DFT results

[GGA-PBEsol] PuRu3C (Pm-3m): E_form = -0.12 eV atom⁻¹
[GGA-PBEsol] As5P, sheet (remark: doubtful: the gap is so narrow that the bands may be inverted): mh* (harmonic average over directions) = 0.166 m0